Simulation summary

crystal; space group; case; functional; result
Ti2Pt2In; P4/mbm; (100) surface, 3.7 Å film; PBEsol+DMFT; calculated bandgap 0.00 eV
ZnCdGePbAs₄; C2; -; r²SCAN; "DOS within ~0.4 eV of EF 0.147 states/eV per atom; formation energy referenced to the I4̄2m phases of Zn₂GePbAs₄ and Cd₂GePbAs₄ 1.695 meV atom⁻¹"